Computed values

Formula  Symmetry  Functional  Remark  Result
Y2TlN  P63/mmc  r2SCAN meta-GGA  -  net magnetic moment 0.0 μB per atom
CaPbLu₂O₅  Cmcm, no. 63  r2SCAN meta-GGA  -  electronic permittivity by r2SCAN 4.72
CoMo(OH)₆  P1, no. 1  r²SCAN+U+rVV10  -  net magnetic moment 0.2 μB per atom
tetragonal Mn2RhSn  I-4m2  r²SCAN+rVV10  -  density 8.89 g/cm³; energy above competing phases -21 meV/atom; cohesive energy 4.42 eV/atom; states at Fermi level 0.41 per eV per atom
TlTeS₂  C2, no. 5  DFT (PBE)  -  calculated least direct gap 0.35 eV
CoU₂O₆  Immm, no. 71  r²SCAN+U  -  calculated band gap 0.6 eV
BeSnF₄  P2₁/m, no. 11  rev-vdW-DF2  -  formation energy -2.9 eV per atom
Co3TaMo4N8  P63/mmc  r2SCAN meta-GGA  -  density 9.09 g/cm³; cohesive energy 5.68 eV/atom
K₂HgO₂  I4/mmm, no. 139  DFT (PBE)  -  calculated band gap 2.2 eV
Li2C2O4  P21/c  HSE06 hybrid DFT  -  calculated band gap 5.0 eV
Ta₄B₇  P6̄m2, no. 187  DFT (PBE)  -  density 12.28 g/cm³; cohesive energy 7.65 eV/atom; states at Fermi level 0.19 per eV per atom
Cs₄FeCr₂F₁₂  C2/m, no. 12  r²SCAN+U  the magnetic order is undecided  net magnetic moment 0.5 μB per atom
RbLiMnO₂  P4̄m2, no. 115  HSE06 hybrid DFT  -  calculated least direct gap 1.63 eV
SbSBr  Pmmn, no. 59  r²SCAN+D4  -  net magnetic moment 0.0 μB per atom
MnCr2O8  P-1  r²SCAN+U  -  volume 14 Å³ per atom
Gd₁₀Mg₄Zn₅  I4/m, no. 87  r2SCAN meta-GGA  -  largest atomic moment 7.38 μB; magnetisation 1.88 T; size of the spin polarisation at Fermi level 3 %; lead of parallel spins over the best other order 1 meV per magnetic atom